When MoMnIrSi (110) (#216) (6.3 Å thick film) is calculated with TM (remark: doubtful), the near-Fermi-level density of states (DOS, window half-width ≈ 0.2 eV) is 0.804 states/eV per atom, the spin polarisation in the vicinity of the Fermi level is 15.84 % and the maximum spin magnetic moment on a single atom is 3.350 μ_B.
We ran r²SCAN on Sc2TiMnSi2 (001) (#115) (7.0 Å thick film) (remark: doubtful) and found that its specific surface energy is 1.14 J/m².
When a neutral Ta-site vacancy (V_Ta) (site 3 of 3) in Hf3Ta3NbC7 (#1) (28-atom supercell, elemental reference states) is calculated with r²SCAN, the formation energy is 5.97 eV.
We ran HSE on a Ca substitutional on In (Ca_In) in rock-salt InSe (#225) (1 of 16 replaced) and found that its near-Fermi-level density of states (DOS, window half-width ≈ 0.4 eV) is 0.370 states/eV per atom.
We ran MACE-MPA-0 (machine-learned potential) on Rh3Ni7 (#12) and found that its formation energy is 0.03 eV/atom.
We ran PET-MAD-S 1.6 (machine-learned potential) on a Ga substitutional on Zn (Ga_Zn) in Ba3Au2Zn2P4 (#164) (1 of 8 replaced) and found that its substitution energy E_sub is 0.34 eV.
We ran DFT-LDA on a neutral Te-site vacancy (V_Te) (site 2 of 4) in Cd4ZnSeTe4 (#8) (30-atom supercell) and found that its computed max. energy gap near E_F is 1.092 eV and its computed HOMO-LUMO gap is 1.092 eV.
When a Ge substitutional on Mn (Ge_Mn) (4-fold site) in LaMn7O12 (#204) (1 of 14 replaced) is calculated with HSE (remark: doubtful: it includes the strain energy of another functional's geometry), the substitution energy E_sub is 1.62 eV.
When a neutral C-site vacancy (V_C) (next to 2 Hf and 4 Nb) in HfNb5C4 (#2) (30-atom supercell, elemental reference states) is calculated with r2SCAN+SOC (remark: doubtful: it includes the strain energy of another functional's geometry), the formation energy is 1.95 eV.
We ran r²SCAN on a Ru substitutional on Ta (Ru_Ta) (10-fold site) in Ta2Si (#62) (1 of 16 replaced) and found that its near-Fermi-level density of states (DOS, window half-width ≈ 0.4 eV) is 0.459 states/eV per atom.
We ran r²SCAN on Sr6Rh2Ag (11-20) (#162) (7.4 Å thick film) and found that its electron work function is 2.53 eV.
When a Li substitutional on Pd (Li_Pd) in Co2PdNi2 (#160) (dopant: Li, 14.3%) is calculated with r²SCAN, the near-Fermi-level density of states (DOS, window half-width ≈ 0.4 eV) is 0.980 states/eV per atom, the spin polarisation in the vicinity of the Fermi level is -72.27 %, the total spin moment m_s of the cell is 37.74 μ_B and the maximum spin magnetic moment on a single atom is 1.994 μ_B.